First-principles data

Task: estimate the r2SCAN result for a Ga atom (bonded to 4 O; 2.78 Å from the defect) at interstitial H (charge +1; as a hydroxyl; nearest metals Ga at 2.4 Å, Ga at 2.5 Å, Ga at 2.8 Å, Ga at 3.3 Å and Ga at 3.3 Å) in amorphous form of Ga2O3 (remark: not checked against measurements; a learned potential made the glass; includes a lasting rearrangement of the glass; without the cell's charged background, about 0.2 eV higher per unit of positive charge; with the core hole its sign may differ).
Answer: Ga 1s binding energy shift in the initial-state approximation, relative to the Ga mean in the pristine film 0.14 eV and initial-state Ga 1s core-level binding energy shift relative to the same atom in the defect-free structure 0.15 eV